* amorphous SiO2 with 4.1 OH/nm², H2 adsorbed on a full inhibitor layer of (diethylamino)trimethylsilane (bound by SiMe3(NEt2) + H* → SiC3H9* + C4H11N; 2.8 per nm²), 1.45 nm² cell: transition-state theory on ωB97M-V//r2SCAN+rVV10 (remark: r2SCAN+rVV10 missed its lab check on layers' densities and losses; one patch of a glass that a learned potential made; the slab has a lower form) base-10 logarithm of the rate constant for desorption of the intact molecule in s⁻¹ at 150 °C 11.8, base-10 logarithm of the rate constant for desorption of the intact molecule in s⁻¹ at 250 °C 11.7, base-10 logarithm of the rate constant for desorption of the intact molecule in s⁻¹ at 350 °C 11.6, base-10 logarithm of the rate constant for desorption of the intact molecule in s⁻¹ at 450 °C 11.5